Calculations on In<sub>2</sub>FeMnO<sub>6</sub> (P31m, no. 157) with r2SCAN+U yield a calculated minimum direct band gap of 1.00 eV.

With HSE06, we obtain for V3O4 (I41md) a HSE06 mean altermagnetic band splitting of 0.083 eV.

With r2SCAN, we obtain for MoSi2-type Al<sub>2</sub>Fe (NSP calculation) a shear elastic modulus of 132 GPa and an E of 312 GPa.

Calculations on Zn2AlO2(AsO4) (Cmcm) with r2SCAN+rVV10 yield a formation energy per atom of -2.02 eV/atom.

Calculations on FeMn<sub>4</sub> (I4/m, no. 87) with r2SCAN yield a maximum on-site magnetic moment of 3.36 Bohr magnetons, a saturation magnetic polarisation J<sub>s</sub> of 0.00 T, an absolute value of the spin polarization at E<sub>F</sub> of 0.00 % and an energy of the lowest non-ferromagnetic order relative to the ferromagnetic state of -193 meV per magnetic atom.

Calculations on TaCrScO<sub>7</sub> (P2<sub>1</sub>, no. 4) with r2SCAN+rVV10 yield a density of 4.94 g/cm^3, an energy above the lowest-energy combination of other phases of 35 meV atom⁻¹ and an atomisation energy per atom of 6.39 eV/atom.

Calculations on VRhInO<sub>6</sub> (P-1, no. 2) with r2SCAN (remark: the magnetic order is undecided) yield a maximum on-site magnetic moment of 0.47 Bohr magnetons, a saturation magnetic polarisation J<sub>s</sub> of 0.00 T and an energy of the lowest non-ferromagnetic order relative to the ferromagnetic state of 0.0 meV per magnetic atom.

Calculations on Ni<sub>4</sub>CuO<sub>5</sub> (C2/m, no. 12) with r2SCAN+U yield a shear elastic modulus of 88 GPa and an E of 230 GPa.

Calculations on CrReO4 (P-1) with r2SCAN+U yield a K<sub>0</sub> of 241 GPa.

With r2SCAN+U, we obtain for CrHo<sub>2</sub>O<sub>5</sub> (C2/c, no. 15) a formation energy per atom of -3.28 eV/atom.

Calculations on Au3AlO4 (P-1) with r2SCAN yield an atomic volume of 12.9 Å³ per atom.

With r2SCAN, we obtain for PtZn<sub>3</sub>O<sub>5</sub> (Pmn2<sub>1</sub>, no. 31) (NSP calculation) an atomic volume of 11.4 Å³ per atom.

Calculations on Ag<sub>3</sub>Ni (P4/nmm, no. 129) with r2SCAN yield a formation energy per atom of 0.07 eV/atom.

Calculations on W<sub>2</sub>CuO<sub>6</sub> (Pmma, no. 51) with r2SCAN yield a formation energy per atom of -2.01 eV/atom.

With r2SCAN+rVV10, we obtain for ZnSr<sub>2</sub>SiS<sub>5</sub> (P2<sub>1</sub>/c, no. 14) an atomic volume of 23.5 Å³ per atom.

Calculations on V<sub>6</sub>Si<sub>4</sub>O<sub>13</sub>F<sub>2</sub> (P-1, no. 2) with r2SCAN+rVV10 yield a K<sub>0</sub> of 59 GPa.

With r2SCAN+rVV10, we obtain for C3Sb5As (P-3) an atomic volume of 22.6 Å³ per atom.

With r2SCAN, we obtain for CoPd5Ge3 (R3m) an atomic volume of 14.6 Å³ per atom.

With r2SCAN, we obtain for HfMg<sub>3</sub>O<sub>5</sub> (Pmn2<sub>1</sub>, no. 31) a net magnetic moment μ of 0.00 Bohr magnetons per atom.

Calculations on TiMoSi2 (Pnma) with r2SCAN yield a formation energy per atom of -0.46 eV/atom.

Calculations on RuSr<sub>3</sub>O<sub>5</sub> (P4/mbm, no. 127) with HSE06 yield a calculated VBM–CBM gap of 1.37 eV.

Calculations on Ru<sub>2</sub>Pr<sub>3</sub>O<sub>8</sub> (P4/mmm, no. 123) with r2SCAN (remark: 4f moments left out) yield a maximum on-site magnetic moment of 1.39 Bohr magnetons, a saturation magnetic polarisation J<sub>s</sub> of 0.00 T and an energy of the lowest non-ferromagnetic order relative to the ferromagnetic state of -212 meV per magnetic atom.

Calculations on AlV2O4 (I41md) with HSE06 yield a maximum on-site magnetic moment of 1.81 Bohr magnetons, a saturation magnetic polarisation J<sub>s</sub> of 0.00 T and an energy of the lowest non-ferromagnetic order relative to the ferromagnetic state of -230 meV per magnetic atom.

Calculations on Cr2ReO6 (P42/mnm) with HSE06 fit to orders, Monte Carlo yield a T<sub>C</sub> from J<sub>ij</sub> fitted to HSE06 energies of spin configurations of 81 K.

With r2SCAN, we obtain for TaSr<sub>2</sub>P<sub>2</sub> (Ibam, no. 72) (NSP calculation) an atomic volume of 26.0 Å³ per atom.

Calculations on Ir<sub>5</sub>CaSi<sub>3</sub> (Pnma, no. 62) with r2SCAN yield an atomic volume of 15.2 Å³ per atom.

Calculations on In<sub>3</sub>ScO<sub>6</sub> (R-3, no. 148) with r2SCAN yield a formation energy per atom of -2.32 eV/atom.

Calculations on RuCu<sub>3</sub>O<sub>4</sub> (P-1, no. 2) with r2SCAN yield a formation energy per atom of -0.81 eV/atom.

With r2SCAN+rVV10, we obtain for Sn<sub>3</sub>AlInN<sub>4</sub> (R3m, no. 160) an atomic volume of 15.7 Å³ per atom.

With HSE06, we obtain for TiTa3WB5O20 (I41md) a density of 7.37 g/cm^3 and an energy above the lowest-energy combination of other phases of 37 meV atom⁻¹.

With r2SCAN+rVV10, we obtain for Ti<sub>2</sub>CoTe<sub>5</sub> (Cmcm, no. 63) a maximum on-site magnetic moment of 1.79 Bohr magnetons, a saturation magnetic polarisation J<sub>s</sub> of 0.00 T, an absolute value of the spin polarization at E<sub>F</sub> of 0.00 % and an energy of the lowest non-ferromagnetic order relative to the ferromagnetic state of -7 meV per magnetic atom.

With r2SCAN+U, we obtain for MoNi<sub>2</sub>O<sub>6</sub> (Pbcn, no. 60) an atomic volume of 9.8 Å³ per atom.